Simulation summary

| Compound | Symmetry | System | Functional | Remark | Result |
|---|---|---|---|---|---|
| indium gallium sulfide (InGaS2) | R3m | two-dimensional crystal, 3-layer | LDA | doubtful | ionization energy 6.4 eV |
| Cu3Al | Pmmn | (001) surface, 13.7 Å film | PBEsol | doubtful: it includes the strain energy of another functional's geometry | surface energy 1.5 J/m² |